DFT results

SrAuO2 in C2/m, no. 12, -1.5% [010] uniaxial strain by r²SCAN => mean atomic volume 15.8 Å³ per atom
Ti2NbVSi4 in Pmmm, no. 47 by GGA-PBEsol => mean atomic volume 14.1 Å³ per atom
Mo3Cr3Ge2 in R32 by PET-OMat-S (machine-learned potential) => mean atomic volume 13.7 Å³ per atom
calcium hafnate in R-3, no. 148 by GGA-PBEsol => mean atomic volume 13.3 Å³ per atom
ZrTaNb in P3m1, no. 156 by SevenNet-0 (machine-learned potential) => mean atomic volume 19.7 Å³ per atom
AgZnInTe3 in Cm, no. 8 by r²SCAN => mean atomic volume 32.1 Å³ per atom
CaCu4In in F-43m, at 4 GPa by GGA-PBEsol => mean atomic volume 14.7 Å³ per atom
dipotassium disulfide in P6_3/mmc, no. 194, initially wurtzite by PET-OMAD-S (machine-learned potential) => mean atomic volume 39.0 Å³ per atom